Simulation summary

r2SCAN meta-GGA gives CuAlGeSe₄ [I-4] a mass per unit volume of 4.85 g/cm3, a formation energy ΔE_cp relative to the most competing phases of -4 meV per atom and an atomisation energy per atom of 3.64 eV atom⁻¹. Experiment gives CuAlGeSe4 (tetragonal) a density of 4.75 g/cm³ (experimental density).
r2SCAN meta-GGA predicts that wurtzite gallium monoarsenide [P6₃mc] has a mass per unit volume of 5.28 g/cm3, a formation energy ΔE_cp relative to the most competing phases of 11 meV per atom and an atomisation energy per atom of 3.30 eV atom⁻¹. Measurements on GaAs (F-43m) find a density of 5.32 g/cm³ (semi-insulating). Measurements on GaAs (sphalerite, F-43m) find a cohesive energy of 151.7 kcal/mol (heat of atomization from formation and evaporation heats).
r2SCAN meta-GGA gives LiAuAl [P-6m2] a mass per unit volume of 7.78 g/cm3, a formation energy ΔE_cp relative to the most competing phases of 126 meV per atom, an atomisation energy per atom of 3.28 eV atom⁻¹ and a total density of states (TDOS) at E_F of 0.36 per eV per atom.
HSE06+D3 gives W7MoS16 [R3m] a mass per unit volume of 7.85 g/cm3 and a formation energy ΔE_cp relative to the most competing phases of 0 meV per atom.
r2SCAN meta-GGA predicts that Mn₃Pd₇ [C2/m] has a mass per unit volume of 10.17 g/cm3, a formation energy ΔE_cp relative to the most competing phases of 8 meV per atom, an atomisation energy per atom of 4.25 eV atom⁻¹ and a total density of states (TDOS) at E_F of 0.51 per eV per atom.
r2SCAN meta-GGA gives calcium metaborate [Pbcn] a mass per unit volume of 2.71 g/cm3, a formation energy ΔE_cp relative to the most competing phases of 22 meV per atom and an atomisation energy per atom of 6.60 eV atom⁻¹. When it is measured, the density is 2.715 g/cm³ (single crystal, X-ray density, X-ray diffraction).
r2SCAN meta-GGA gives Cu₂Al₂Te₃S [C2] a mass per unit volume of 4.99 g/cm3, a formation energy ΔE_cp relative to the most competing phases of 35 meV per atom and an atomisation energy per atom of 3.62 eV atom⁻¹.
r2SCAN meta-GGA predicts that β-Mg3As2 [P-3m1] has a mass per unit volume of 3.49 g/cm3, a formation energy ΔE_cp relative to the most competing phases of 31 meV per atom and an atomisation energy per atom of 2.94 eV atom⁻¹. As measured, Mg3As2 (phase not stated) has a density of 3.148 g/cm³ (298 K).
r2SCAN meta-GGA gives LaPd₃Pt₂ [P6/mmm] a mass per unit volume of 12.64 g/cm3, an atomisation energy per atom of 5.27 eV atom⁻¹ and a total density of states (TDOS) at E_F of 0.79 per eV per atom.
r2SCAN meta-GGA predicts that ramsayite (Na₂Ti₂Si₂O₉) has a mass per unit volume of 3.45 g/cm3, a formation energy ΔE_cp relative to the most competing phases of -26 meV per atom and an atomisation energy per atom of 6.10 eV atom⁻¹. Experiment gives Na2Ti2Si2O9 (Pbcn) a density of 3.43 g/cm³ (lorenzenite).
r2SCAN meta-GGA gives CsZn₄P₃ [P4/mmm] a mass per unit volume of 4.72 g/cm3, a formation energy ΔE_cp relative to the most competing phases of -46 meV per atom and an atomisation energy per atom of 2.51 eV atom⁻¹.
r2SCAN meta-GGA predicts that Ba₂InAlO₅ [P6₃/mmc] has a mass per unit volume of 5.61 g/cm3, a formation energy ΔE_cp relative to the most competing phases of 18 meV per atom and an atomisation energy per atom of 5.48 eV atom⁻¹.
r2SCAN meta-GGA predicts that TaVW [I4mm] has a mass per unit volume of 14.67 g/cm3, a formation energy ΔE_cp relative to the most competing phases of 108 meV per atom, an atomisation energy per atom of 6.91 eV atom⁻¹ and a total density of states (TDOS) at E_F of 1.02 per eV per atom.
r2SCAN meta-GGA predicts that GdZrNi2As2 [P63/mmc] has a mass per unit volume of 8.30 g/cm3, a formation energy ΔE_cp relative to the most competing phases of -38 meV per atom, an atomisation energy per atom of 5.24 eV atom⁻¹ and a total density of states (TDOS) at E_F of 0.43 per eV per atom.
r²SCAN+rVV10 predicts that tantalum iridium tetratelluride [P2/m] has a mass per unit volume of 8.87 g/cm3, an atomisation energy per atom of 4.57 eV atom⁻¹ and a total density of states (TDOS) at E_F of 0.237 per eV per atom.
r²SCAN+U+rVV10 predicts that Li4Ni3Ti5O16 [Cm] has a mass per unit volume of 4.21 g/cm3 and a formation energy ΔE_cp relative to the most competing phases of 41 meV per atom.
r2SCAN meta-GGA gives Ba₂BiF₂ [I4/mmm] a mass per unit volume of 6.15 g/cm3, a formation energy ΔE_cp relative to the most competing phases of 12 meV per atom, an atomisation energy per atom of 4.56 eV atom⁻¹ and a total density of states (TDOS) at E_F of 0.19 per eV per atom.
r2SCAN meta-GGA gives Ti₆Ge₅ [Ibam] a mass per unit volume of 6.19 g/cm3, a formation energy ΔE_cp relative to the most competing phases of 15 meV per atom, an atomisation energy per atom of 5.03 eV atom⁻¹ and a total density of states (TDOS) at E_F of 0.85 per eV per atom.
r2SCAN meta-GGA predicts that CuAlSnSe₄ [I-4] has a mass per unit volume of 4.95 g/cm3, a formation energy ΔE_cp relative to the most competing phases of 4 meV per atom and an atomisation energy per atom of 3.59 eV atom⁻¹.
r2SCAN meta-GGA gives Ta₅Ge₃B [P6₃/mcm] a mass per unit volume of 13.82 g/cm3, a formation energy ΔE_cp relative to the most competing phases of 12 meV per atom, an atomisation energy per atom of 6.86 eV atom⁻¹ and a total density of states (TDOS) at E_F of 0.43 per eV per atom.
r2SCAN meta-GGA gives cubic columbium carbide (NM calculation) a mass per unit volume of 7.74 g/cm3, an atomisation energy per atom of 7.66 eV atom⁻¹ and a total density of states (TDOS) at E_F of 0.35 per eV per atom. In the lab, NbC (B1, Fm-3m) shows a cohesive energy of 1570 kJ/mol. In the lab, NbC (Fm-3m) shows a density of 7.6 g/cm³ (given as specific gravity).
GGA-PBEsol predicts that Sc₃MgAl [Cmcm] has a mass per unit volume of 2.92 g/cm3, a formation energy ΔE_cp relative to the most competing phases of 23 meV per atom and a total density of states (TDOS) at E_F of 1.07 per eV per atom.
r2SCAN meta-GGA gives Mg2VN3 [Cmc21] a mass per unit volume of 3.27 g/cm3, a formation energy ΔE_cp relative to the most competing phases of -113 meV per atom and an atomisation energy per atom of 4.90 eV atom⁻¹.
r2SCAN meta-GGA gives CrVS₃ [R-3] a mass per unit volume of 3.82 g/cm3, a formation energy ΔE_cp relative to the most competing phases of 40 meV per atom and an atomisation energy per atom of 4.50 eV atom⁻¹.
r2SCAN meta-GGA gives copper oxoselenite-II a mass per unit volume of 5.08 g/cm3, a formation energy ΔE_cp relative to the most competing phases of -3 meV per atom and an atomisation energy per atom of 3.89 eV atom⁻¹.
r²SCAN+rVV10 gives U(C₂O₄)₂·2H₂O [C2/c] a mass per unit volume of 3.71 g/cm3, a formation energy ΔE_cp relative to the most competing phases of 60 meV per atom and an atomisation energy per atom of 5.46 eV atom⁻¹.
r2SCAN meta-GGA predicts that cadmium monoxide [Fm-3m] has a mass per unit volume of 8.18 g/cm3 and an atomisation energy per atom of 3.21 eV atom⁻¹. Measurements on CdO (Fm-3m) find a density of 8.3 g/cm³ and a cohesive energy of 147.5 kcal/mol (atomization energy per formula unit).
r2SCAN meta-GGA gives Y₂Ni₂In [P4/mbm] a mass per unit volume of 6.85 g/cm3, a formation energy ΔE_cp relative to the most competing phases of 34 meV per atom, an atomisation energy per atom of 4.49 eV atom⁻¹ and a total density of states (TDOS) at E_F of 0.63 per eV per atom.
GGA-PBEsol predicts that MgRh₃ [Imm2] has a mass per unit volume of 9.92 g/cm3, a formation energy ΔE_cp relative to the most competing phases of -21 meV per atom and a total density of states (TDOS) at E_F of 0.62 per eV per atom.
PBE0 gives Zr₁₅SbO₃₂ [P1] a mass per unit volume of 5.88 g/cm3 and a formation energy ΔE_cp relative to the most competing phases of 29 meV per atom.
r2SCAN meta-GGA predicts that Sr₂Pt₂Cd [Immm] has a mass per unit volume of 9.04 g/cm3, a formation energy ΔE_cp relative to the most competing phases of 1 meV per atom, an atomisation energy per atom of 4.02 eV atom⁻¹ and a total density of states (TDOS) at E_F of 0.45 per eV per atom.
r²SCAN+rVV10 gives HfNb₂C₂ [Immm] a mass per unit volume of 9.35 g/cm3, a formation energy ΔE_cp relative to the most competing phases of 50 meV per atom, an atomisation energy per atom of 7.89 eV atom⁻¹ and a total density of states (TDOS) at E_F of 0.27 per eV per atom.